When MoOBr$_2$ (No. 12) (at 2 GPa) is calculated with rev-vdW-DF2, the V/N is 20.4 Å^3/atom.